Computed values

Crystal  Symmetry  System  Theory  Shear modulus (VRH average) [GPa]  Polycrystalline Young's modulus (Hill) [GPa]  Elastic modulus C11 [GPa]  Elastic modulus C12 [GPa]  Elastic modulus C13 [GPa]  Elastic modulus C33 [GPa]
Ga3PAs2  I-4m2  at the lattice parameters of In3PAs2  GFN1-xTB (tight binding)  24.12  55.62  61.07  6.47  12.68  54.69